Compound & System & Functional & Remark & ⁶⁷Zn NQCC (C_Q) [MHz] & Quadrupolar asymmetry parameter η$_{Q}$ \\
\hline
amorphous ternary oxide containing indium and zinc in a mole ratio of 1 to 5 & Zn atom (bonded to 4 O; 1.98 Å from the defect) at an O vacancy with one H 4.0 Å away (charge -1; as H on metal; the missing O was bonded to 4 Zn; the metals nearest to the vacant site are In at 1.9 Å, Zn at 2.0 Å, Zn at 2.0 Å, Zn at 2.0 Å and In at 3.2 Å) & r²SCAN & such values missed their lab check; a learned potential made the glass; it may ionize in a larger cell; metals trap two of the electrons, and in HSE06 such forms are almost never as stable as charge +1 & -15.8 & 0.68 \\